First-principles data

Crystal	Space group	System	Functional	Remark	Result
3C-silicon carbide	F-43m, No. 216	N(C) defect, net charge +1 per defect, number density 1 x 10^20/cm^3, scattering by free charge carriers excluded	HSE06 (partly with r2SCAN force constants) + T-matrix and Boltzmann transport	the same calculation in r2SCAN missed its lab check on dopants that give free carriers; the defect's scattering is probably a little low; the change in the bonds probably reaches beyond the atoms calculated	lattice thermal conductivity at 300 K (free paths limited by boundaries to 20 nm) 38.3 W/(m K); lattice thermal conductivity at 300 K (free paths limited by boundaries to 100 nm) 116 W/(m K); lattice thermal conductivity at 300 K (free paths limited by boundaries to 1000 nm) 288 W/(m K)
indium gallium zinc oxide (ZnInGaO4)	R3m, No. 160	Pt(Zn) defect, ordered structure, charge state +2, 2 unpaired electrons, phonon-carrier scattering neglected, defect concentration 1×10²⁰ cm⁻³, directionally averaged	HSE06 (partly with r2SCAN force constants) + T-matrix and Boltzmann transport	the same calculation in r2SCAN missed its lab check on dopants that give free carriers; the defect's scattering is probably a little low; leaves out scattering by the defect's spin or reorientation; the real, disordered material conducts heat much less well	lattice thermal conductivity at 300 K (free paths limited by boundaries to 20 nm) 4.71 W/(m K); lattice thermal conductivity at 300 K (free paths limited by boundaries to 100 nm) 7.19 W/(m K); lattice thermal conductivity at 300 K (free paths limited by boundaries to 1000 nm) 10.6 W/(m K)
zinc-blende gallium arsenide	-	arsenic vacancies, net charge +3 per defect, number density 1 x 10^20/cm^3, scattering by free charge carriers excluded	PBEsol (partly with r2SCAN force constants) + T-matrix and Boltzmann transport	the same calculation in r2SCAN missed its lab check on dopants that give free carriers; the defect's scattering is probably a little low; a lower structure may have been missed; this charge state may not be the stable one	lattice thermal conductivity at 300 K (free paths limited by boundaries to 20 nm) 3.93 W/(m K); lattice thermal conductivity at 300 K (free paths limited by boundaries to 100 nm) 6.37 W/(m K); lattice thermal conductivity at 300 K (free paths limited by boundaries to 1000 nm) 9.42 W/(m K)
diamond (C)	-	Mn on C's site, charge -1, no free-carrier scattering	PBEsol (partly with r2SCAN force constants) + T-matrix and Boltzmann transport	the same calculation in r2SCAN missed its lab check on dopants that give free carriers; rough, as it's largely extrapolated to long waves; from a small supercell, whose images affect the defect strongly	lattice thermal conductivity at 300 K (1e21 defects/cm³) 191 W/(m K)